Simulation summary

We ran transition-state theory on optB88-vdW//r2SCAN+rVV10 on MoF6 adsorbed on HfO$_{2}$($\bar{1}$11) (monoclinic, hydroxylated, terminal OH 2.3/nm², bridging OH 2.3/nm²) (1.31 nm² cell) (remark: not checked against measurements; includes a rearrangement of the surface; the adsorbed molecule has a nearly broken bond; the reference surface relaxed to a lower form) and found that its activation energy for molecular desorption from the Arrhenius equation at 250 °C is 2.10 eV, its log10 of the rate coefficient for molecular desorption in s⁻¹ at 150 °C is -6.2, its log10 of the rate coefficient for molecular desorption in s⁻¹ at 250 °C is -1.4, its log10 of the rate coefficient for molecular desorption in s⁻¹ at 350 °C is 1.8 and its log10 of the rate coefficient for molecular desorption in s⁻¹ at 450 °C is 4.1. We ran transition-state theory on r2SCAN+rVV10 on tris(acetylacetonato)rhodium adsorbed on bare Ru(0001) slab (1.57 nm² cell) (remark: crowded by its periodic images; the adsorbed molecule has a nearly broken bond) and found that its activation energy for molecular desorption from the Arrhenius equation at 250 °C is 4.67 eV, its log₁₀ of the Arrhenius prefactor for desorption of the intact molecule, in s⁻¹, at 250 °C is 22.6, its log10 of the rate coefficient for molecular desorption in s⁻¹ at 150 °C is -33.1, its log10 of the rate coefficient for molecular desorption in s⁻¹ at 250 °C is -22.4, its log10 of the rate coefficient for molecular desorption in s⁻¹ at 350 °C is -15.2 and its log10 of the rate coefficient for molecular desorption in s⁻¹ at 450 °C is -10.0. When MoCl5 adsorbed on a full inhibitor layer of butanethiol (bound by BuSH → C4H9S* + ½ H2; 5.9 per nm²) on bare Cu(100) (1.01 nm² cell) is calculated with transition-state theory on r2SCAN+rVV10 (remark: not checked against measurements; each molecule is taken to wait as the bound ion; the adsorbed precursor is ionized, so this holds only at about one per cell; with estimated vibrations), the activation energy for molecular desorption from the Arrhenius equation at 400 °C is 1.29 eV, the log₁₀ of the Arrhenius prefactor for desorption of the intact molecule, in s⁻¹, at 400 °C is 16.8, the log10 of the rate coefficient for molecular desorption in s⁻¹ at 250 °C is 4.4, the log10 of the rate coefficient for molecular desorption in s⁻¹ at 400 °C is 7.2 and the log10 of the rate coefficient for molecular desorption in s⁻¹ at 550 °C is 8.9. When trimethylgallium adsorbed on a full inhibitor layer of (dimethylamino)trimethylsilane (bound by SiMe3(NMe2) + H* → SiC3H9* + C2H7N; 2.8 per nm²) on amorphous SiO2 with 4.1 OH per nm² (1.45 nm² cell) is calculated with transition-state theory on ωB97M-V//r2SCAN+rVV10 (remark: not checked against measurements; one patch of a glass that a learned potential made; the slab has a lower form; with estimated vibrations), the activation energy for molecular desorption from the Arrhenius equation at 250 °C is 0.51 eV, the log10 of the rate coefficient for molecular desorption in s⁻¹ at 150 °C is 10.0, the log10 of the rate coefficient for molecular desorption in s⁻¹ at 250 °C is 11.2 and the log10 of the rate coefficient for molecular desorption in s⁻¹ at 350 °C is 12.0. We ran transition-state theory on r2SCAN+rVV10 on dicobalt hexacarbonyl tert-butylacetylene adsorbed on a full inhibitor layer of aniline (bound by aniline → C6H6N* + ½ H2; 4.5 per nm²), less one molecule per cell, on TiN(100) (clean surface) (1.78 nm² cell) (remark: not checked against measurements; with estimated vibrations) and found that its activation energy for molecular desorption from the Arrhenius equation at 250 °C is 0.75 eV, its log₁₀ of the Arrhenius prefactor for desorption of the intact molecule, in s⁻¹, at 250 °C is 18.9, its log10 of the rate coefficient for molecular desorption in s⁻¹ at 150 °C is 10.0, its log10 of the rate coefficient for molecular desorption in s⁻¹ at 250 °C is 11.7 and its log10 of the rate coefficient for molecular desorption in s⁻¹ at 350 °C is 12.8. When W(CO)6 adsorbed on a full inhibitor layer of butanethiol (bound by BuSH → C4H9S* + ½ H2; 6.1 per nm²), less one molecule per cell, on bare W(110) slab (1.48 nm² cell) is calculated with transition-state theory on optB88-vdW//r2SCAN+rVV10 (remark: not checked against measurements; the reference layer relaxed to a lower form; with estimated vibrations), the activation energy for molecular desorption from the Arrhenius equation at 250 °C is 0.61 eV, the log10 of the rate coefficient for molecular desorption in s⁻¹ at 150 °C is 9.2, the log10 of the rate coefficient for molecular desorption in s⁻¹ at 250 °C is 10.6 and the log10 of the rate coefficient for molecular desorption in s⁻¹ at 350 °C is 11.6. When triisobutylaluminium adsorbed on a full inhibitor layer of (dimethylamino)trimethylsilane (bound by SiMe3(NMe2) → SiC5H14N* + ½ H2; 2.0 per nm²), less one molecule per cell, on bare Mo(110) slab (1.54 nm² cell) is calculated with transition-state theory on r2SCAN+rVV10 (remark: not checked against measurements; with estimated vibrations), the activation energy for molecular desorption from the Arrhenius equation at 250 °C is 2.34 eV, the log₁₀ of the Arrhenius prefactor for desorption of the intact molecule, in s⁻¹, at 250 °C is 20.6, the log10 of the rate coefficient for molecular desorption in s⁻¹ at 150 °C is -7.3, the log10 of the rate coefficient for molecular desorption in s⁻¹ at 250 °C is -2.0 and the log10 of the rate coefficient for molecular desorption in s⁻¹ at 350 °C is 1.6. We ran transition-state theory on HSE06-D3(BJ)//r2SCAN+rVV10 on MoCl5 adsorbed on a full inhibitor layer of butylphosphonic acid (bound by BuPO3H2 + OH* → PC4H10O3* + H2O; 3.4 per nm²) on a-MoO$_{3}$ with 4.1 OH/nm² (Mo native oxide model) (1.46 nm² cell) (remark: not checked against measurements; one patch of a glass that a learned potential made; with estimated vibrations) and found that its activation energy for molecular desorption from the Arrhenius equation at 400 °C is 0.87 eV, its log10 of the rate coefficient for molecular desorption in s⁻¹ at 250 °C is 9.0, its log10 of the rate coefficient for molecular desorption in s⁻¹ at 400 °C is 10.9 and its log10 of the rate coefficient for molecular desorption in s⁻¹ at 550 °C is 12.0. We ran transition-state theory on optB88-vdW//r2SCAN+rVV10 on tricarbonyl(2,3-dimethylbutadiene)ruthenium adsorbed on bare a-Al$_{2}$O$_{3}$ (1.11 nm² cell) (remark: not checked against measurements; one patch of a glass that a learned potential made) and found that its activation energy for molecular desorption from the Arrhenius equation at 250 °C is 1.21 eV, its log10 of the rate coefficient for molecular desorption in s⁻¹ at 150 °C is 4.9, its log10 of the rate coefficient for molecular desorption in s⁻¹ at 250 °C is 7.7, its log10 of the rate coefficient for molecular desorption in s⁻¹ at 350 °C is 9.6 and its log10 of the rate coefficient for molecular desorption in s⁻¹ at 450 °C is 10.9.